bare (001) surface of monoclinic HfO2, etch step PF3(g) → F (on 2 Hf) + PF2 (on 1 Hf and 1 O), with the surface's Hf-O parted (PF3 breaking its P-F bond), 1.06 nm² surface cell
functional: r2SCAN+rVV10
remark: the surface is metastable, as it has a lower form
F-P distance at the transition state (a bond that the reaction breaks): 1.86 Å
lower bound on the transition state's imaginary frequency: 71 cm-1